Formula & Space group & System & Method & Remark & Result \\
\hline
TaWS4 & #8 & freestanding sheet, 2 layers & rev-vdW-DF2 & - & density of states within about 0.2 eV of the Fermi energy 0.391 states/eV per atom \\
Ba2SnO4 & - & (001)-oriented film, about 13 Å thick & HSE06@PBE & - & computed lowest direct bandgap 4.023 eV \\
In4Ga2As5Sb & #156 & - & DFT-PBE & - & unit cell dimension a 4.332 Å; unit cell dimension c 21.22 Å \\
ordered Sn0.5Si0.5O2 & #141 & (110) slab, 9.3 Å film & HSE06@PBE & - & electron affinity χ 5.86 eV \\
Pb2SnS3 & P-3m1 & neutral Sn-on-S antisite (next to 6 Pb), 24-atom cell & DFT-PBEsol & - & average outward displacement of the defect's nearest neighbors 0.035 Å; maximum displacement of a host atom from its unrelaxed position 0.111 Å \\
BiSbSe2Te & - & I-for-Se substitution (I_Se) (next to 1 Bi and 2 Sb) in a sheet, 1 in 8 & HSE03 & doubtful & total spin moment ms of the cell 0.499 μB; largest atomic spin magnetic moment 0.043 μB \\
TaZrCu & #107 & (100) slab, 4.3 Å film & r²SCAN+SOC & - & density of states within about 0.2 eV of the Fermi energy 1.211 states/eV per atom \\
WSTe & #164 & freestanding sheet, 5 layers & DFT-PBE & doubtful & ionization energy 4.94 eV \\